Computed values

pristine Mo(110), surface Mo atom (bonded to 10 Mo, and to Cl and Ti of the adsorbate; 0.1 Å above the adsorbate-free surface's top heavy atom; one of 2 alike) beside the adsorbed product of the step TiCl2* → TiCl* + Cl* (earlier: TiCl4 dissociates at its bond to Cl, then the fragment gives Cl to the face), coverage 0.89 per nm² by r2SCAN ΔSCF on r2SCAN+rVV10 geometries (remark: its lab check passed, but had no case like this; the product may have lower forms) → BE(Mo 3d5/2) relative to the Fermi edge with single-line experimental calibration 227.77 eV, Mo 3d5/2 relative binding energy (substrate line set to zero) -0.13 eV, Mo 3d5/2 CLS in the initial-state approximation, relative to the substrate peak -0.04 eV, final-state contribution to the Mo 3d5/2 core-level shift relative to the substrate peak -0.09 eV